Calculations on the gas-phase dissociation MeNHNH2 → CH3NNH2 + H (parent molecule: methylhydrazine) with PBE0-D3(BJ)//ωB97X-D3(BJ) (remark: not checked against measurements) yield a ΔE_diss(0 K) of 3.13 eV.
With r2SCAN-D4//ωB97X-D3(BJ), we obtain for W(PF3)3 → W(PF3)2 + PF3 (gas phase) (remark: not checked against measurements) a ΔE_diss(0 K) of 3.00 eV.
Calculations on the gas-phase dissociation ReO2(OMe) → ReO2 + OCH3 with B2GP-PLYP-D3(BJ)//ωB97X-D3(BJ) (remark: not checked against measurements) yield a ΔE_diss(0 K) of 5.05 eV.
With ωB97M-V//ωB97X-D3(BJ), we obtain for the gas-phase dissociation C4F10 → n-C3F7 + CF3 (parent molecule: decafluorobutane) (remark: not checked against measurements) a ΔE_diss(0 K) of 3.93 eV.
With PBE0-D3(BJ)//ωB97X-D3(BJ), we obtain for HfCl(NH2) → HfCl + NH2 (gas phase) (remark: not checked against measurements; the spin-orbit correction may lower a closed shell slightly too much) a ΔE_diss(0 K) of 4.52 eV.
With r2SCAN-D4//ωB97X-D3(BJ), we obtain for the gas-phase dissociation Zr(OtBu)3 → Zr(OtBu)2 + OtBu (remark: not checked against measurements) a ΔE_diss(0 K) of 5.17 eV.
With r2SCAN-D4//ωB97X-D3(BJ), we obtain for the gas-phase dissociation GaMe2(OSiMe3) → GaMe(OSiMe3) + CH3 (remark: not checked against measurements) a ΔE_diss(0 K) of 2.91 eV.
Calculations on CH2FCF3 → CF3CH2 + F (gas phase) (parent molecule: 1,1,1,2-tetrafluoroethane) with ωB97M-V//ωB97X-D3(BJ) (remark: not checked against measurements) yield a ΔE_diss(0 K) of 4.72 eV.
Calculations on the gas-phase dissociation Si(tBu)Cl2 → Si(tBu)Cl + Cl with CCSD(T)//ωB97X-D3(BJ) (remark: not checked against measurements) yield a ΔE_diss(0 K) of 3.38 eV.
Calculations on the gas-phase dissociation MeSO3H → SO2(OH) + CH3 (parent molecule: methanesulfonic acid) with ωB97M-V//ωB97X-D3(BJ) (remark: not checked against measurements) yield a ΔE_diss(0 K) of 3.31 eV.
Calculations on the gas-phase dissociation InMe3(PH3) → InMe2(PH3) + CH3 with ωB97M-V//ωB97X-D3(BJ) (remark: not checked against measurements) yield a ΔE_diss(0 K) of 2.81 eV.
With ωB97M-V//ωB97X-D3(BJ), we obtain for the gas-phase dissociation GeF4(SMe2) → GeF4 + Me2S (remark: not checked against measurements) a ΔE_diss(0 K) of 0.47 eV.
With B2GP-PLYP-D3(BJ)//ωB97X-D3(BJ), we obtain for the gas-phase dissociation ZrF(OH)3 → Zr(OH)3 + F (remark: not checked against measurements) a ΔE_diss(0 K) of 6.68 eV.
With PBE0-D3(BJ)//ωB97X-D3(BJ), we obtain for PH(NH2) → P(NH2) + H (gas phase) (remark: not checked against measurements; a structure keeps a stray imaginary mode; a ground state's spin is unsure) a ΔE_diss(0 K) of 3.15 eV.
Calculations on the gas-phase dissociation Sn(dmamp) → Sn + dmamp (dmamp: 1-dimethylamino-2-methyl-2-propoxo) with B2GP-PLYP-D3(BJ)//ωB97X-D3(BJ) (remark: not checked against measurements; an atom's spin-orbit lowering may be too small) yield a ΔE_diss(0 K) of 3.97 eV.
With B2GP-PLYP-D3(BJ)//ωB97X-D3(BJ), we obtain for the gas-phase dissociation Zr(MeCp)2(OMe) → Zr(MeCp)2 + OCH3 (remark: not checked against measurements) a ΔE_diss(0 K) of 4.93 eV.